formula  symmetry  case  method  one-dimensional root mean square displacement of copper atoms at 298 K (PBEsol) [Å]
A-site-ordered perovskite CaCu$_3$Fe$_4$O$_{12}$  Im$\bar{3}$  element: Cu  PBEsol, harmonic  0.060